Simulation summary

| compound | system | theory | remark | result |
|---|---|---|---|---|
| decomposition of the HBr adsorbate to Br and H adatoms on silicon-terminated tetragonal WSi₂(112) | - | rev-vdW-DF2 | not checked against measurements | reaction energy relative to isolated adsorbed species, without coadsorbate interactions -1.87 eV |
| surface decomposition of TiH(CH₃)Cl₂* to Ti(CH₃)Cl₂* + H* on the Al termination of Al₃Ti(110) | - | r²SCAN+rVV10//rev-vdW-DF2 | this method puts whole depositions too far uphill; may include the slab's own magnetism | reaction energy relative to isolated adsorbed species, without coadsorbate interactions 0.31 eV |
| reaction Mo(OH)* + H* → Mo* + H2O* on Mo/N-terminated β-Mo2N(001) | - | optB88-vdW//rev-vdW-DF2 | this method puts whole depositions too far uphill | reaction energy relative to isolated adsorbed species, without coadsorbate interactions 1.33 eV |
| Rh(CH₂CHCHCH₂)* + O* -> Rh* + CH₂CHCHCH₂O* on rhodium(111) | - | rev-vdW-DF2 | this method puts whole depositions too far uphill | reaction energy relative to isolated adsorbed species, without coadsorbate interactions 0.72 eV |
| amorphous TiO₂ with 4.1 OH per 100 Å² of surface | reaction O-H* + MoO2Cl2 → O-MoO2Cl* + HCl at a full inhibitor layer of acetylacetone (enol) (bound by Hacac + OH* → C5H7O2* + H2O; 2.0 per nm²), less one molecule per cell,, cell footprint 1.46 nm² | HSE06-D3(BJ)//r²SCAN+rVV10 | not checked against measurements; one patch of a glass that a learned potential made | reaction energy to the fully separated products, referenced to the separated reactants -0.66 eV |
| bare TiN(100) | reaction [C4H10N]* + MoCl5 → Cl* + [C4H10N]MoCl4 at a full inhibitor layer of butylamine (bound by BuNH2 → C4H10N* + ½ H2; 5.6 per nm²), 1.78 nm² cell | rev-vdW-DF2//r²SCAN+rVV10 | not checked against measurements; in the adsorbed product the ligand only bridges to the surface | reaction energy from the separated reactants to the adsorbed products -1.29 eV |
| H₂(a) + I(a) → HI(a) + H(a) on Cu(111) | - | rev-vdW-DF2 | not checked against measurements | reaction energy relative to isolated adsorbed species, without coadsorbate interactions 1.22 eV |
| bilayer-stepped 4H-SiC(0001), otherwise H-saturated | reaction SiH2(g) → SiH2* (addition to dangling bonds; the Si atom bridges the two sites) at an atom of a step's edge and the lower terrace's nearest (bare C and bare Si), cell cross-section 2.62 nm² parallel to the surface | HSE06-D3(BJ)//r²SCAN+rVV10 | not checked against measurements; a structure isn't fully relaxed | overall reaction energy, from the separated reactants to the product -5.68 eV |